HSE06 gives a Nb–F defect pair (Nb_Hf–F_i) in monoclinic hafnium(IV) oxide (charge -1, spin 1/2, about C1 symmetry, nucleus: O with 3 Hf at 2.16 to 2.28 Å and 1 Nb at 2.18 Å, 2.18 Å from the atom with the most spin) an isotropic ¹⁷O hyperfine coupling a of 0.70 MHz, an axial ¹⁷O hyperfine coupling b (A∥ = a + 2b) of -4.14 MHz, a quadrupole coupling eQVzz/h of ¹⁷O of -0.98 MHz, a field-gradient asymmetry η of 0.51, a net spin on the atom (in its Voronoi cell) of 0.035 electrons and a net p spin on the atom (in its PAW sphere) of 0.010 electrons.